Simulation summary

1. IrSnTe$_{4}$ [C2/m], P2/m chemical order, 0% hetero-pairs: DFT-r2SCAN (remark: doubtful: the average over energy may be far from the value at the Fermi level itself, and can even change the other way) density of states within about 0.4 eV of the Fermi level 0.464 states/eV per atom
2. LiZrCoPb [P4/nmm]: HSE12 density of states within about 0.4 eV of the Fermi level 0.273 states/eV per atom
3. KMoOsO6 [P-31m]: DFT-PBEsol density of states within about 0.4 eV of the Fermi level 0.461 states/eV per atom, spin polarisation near the Fermi level 5.65 %, largest spin moment on one atom 0.196 μB
4. CoCu$_{6}$Al$_{7}$ [P2/m]: mBEEF (remark: doubtful: the k-mesh, or the interpolation on it, may be too coarse) density of states within about 0.4 eV of the Fermi level 0.248 states/eV per atom
5. BaCaCu8P4 [C2/m], +1.5% biaxial strain in the (100) plane, other dimensions held: DFT-HSE06 density of states within about 0.4 eV of the Fermi level 0.237 states/eV per atom
6. Hf3O5 [C2/c]: r2SCAN-L (remark: doubtful: the average over energy may be far from the value at the Fermi level itself, and can even change the other way) density of states within about 0.4 eV of the Fermi level 0.234 states/eV per atom
7. Al$_{2}$W$_{2}$O$_{7}$ [C2/m], P = 5 GPa: OFR2 density of states within about 0.4 eV of the Fermi level 0.229 states/eV per atom
8. TiNb$_{2}$Ru$_{4}$Al [R$\bar{3}$m], R$\bar{3}$m chemical order, 50% hetero-pairs: DFT-HSE06 density of states within about 0.4 eV of the Fermi level 0.274 states/eV per atom
9. NbPdSi [Pnma], biaxially strained by -1% in the (001) plane: HSE12 density of states within about 0.4 eV of the Fermi level 0.382 states/eV per atom, energy relative to the unstrained cell 2.831 meV/atom, mean in-plane stress, positive in tension -3.129 GPa
10. CoIn$_{3}$ [P4$_{2}$/mnm], biaxially strained by +1.6% in the (100) plane: DFT (LDA) density of states within about 0.4 eV of the Fermi level 0.502 states/eV per atom
11. Sn$_{2}$S$_{2}$TeSe [Pmc2$_{1}$]: r2SCAN+rVV10 density of states within about 0.4 eV of the Fermi level 0.118 states/eV per atom
12. Ta$_{2}$WSnS$_{8}$ [Cm], P = 2 GPa: rev-vdW-DF2 density of states within about 0.4 eV of the Fermi level 0.387 states/eV per atom